First-principles data

1. beta-lithium iron phosphate: r²SCAN+U distance between the nearest phosphorus and oxygen atoms 1.53 Å, distance between the nearest lithium and oxygen atoms 1.96 Å, distance between the nearest iron and oxygen atoms 2.05 Å
2. ScSeS in C2/m: DFT-r2SCAN distance between nearest selenium atoms 2.37 Å, distance between the nearest scandium and sulfur atoms 2.58 Å